DFT results

1. MgZnS₂ (R3̄m, No. 166): PBEsol average volume per atom 16.6 Å3/atom
2. NbSi₄C₃Ge₂ (P3m1, No. 156): GFN1-xTB (tight binding) average volume per atom 14.5 Å3/atom